D019 WCo₃, Li_{Co} center, sublattice concentration 1/18; PBEsol; substitution energy 1.31 eV
ordered Ge₀.₅Si₀.₅O₂ (Cmmm, No. 65), P_{O} center (next to 2 Ge and 1 Si), sublattice concentration 1/32; SevenNet-0+D3(BJ) (machine-learned potential); substitution energy 7.36 eV